[RPBE//r2SCAN+rVV10] F-terminated Si(100)-(2×1) (one F per dimer atom), etch step (*Si)2SiF2 + H2O(g) → (*Si)SiF2(OH) + *SiH (H2O breaking the Si-Si back bond; once the site has reacted with 1 F2), 1.18 nm² cell (remark: not checked against measurements): energy change on adsorption of the intact reactant (negative if bound) = 0.01 eV, product energy minus the sum of the isolated reactant energies = -0.45 eV, reaction energy from separated reactants to product at the most favorable site found = -0.44 eV
[RPBE//r2SCAN+rVV10] hydroxylated (101) face of α-cristobalite (SiO₂) bearing 4.9 Q³ silanols per nm², etch step (*O)3SiF + CHF3(g) → (*O)2SiF2 + *OCHF2 (CHF3 breaking the Si-O back bond), 1.63 nm² cell (remark: not checked against measurements): energy change on adsorption of the intact reactant (negative if bound) = 0.07 eV, product energy minus the sum of the isolated reactant energies = 1.29 eV